According to r2SCAN, a vanadium dopant on a Sc site (3-fold site) in InSc<sub>4</sub>N<sub>3</sub> [P6<sub>3</sub>/mmc] (substituted fraction x = 1/24) (remark: doubtful) has a substitution energy of 1.80 eV.
According to HSE03, ordered V<sub>3</sub>W<sub>0.5</sub>Mo<sub>0.5</sub> [Amm2] has a density of states within about 0.4 eV of the Fermi level of 0.994 states/eV per atom.
According to PBEsol, an Ir dopant on a W site (Ir<sub>W</sub>) in Al<sub>12</sub>W [Im-3] (substituted fraction x = 1/4) (remark: doubtful) has a density of states within about 0.4 eV of the Fermi level of 0.297 states/eV per atom.
According to r2SCAN+D3(BJ), a Se dopant on a S site (Se<sub>S</sub>) (site 5 of 8) in WNb<sub>2</sub>TaS<sub>8</sub> [R3m] (substituted fraction x = 1/24) has a substitution energy of 0.56 eV.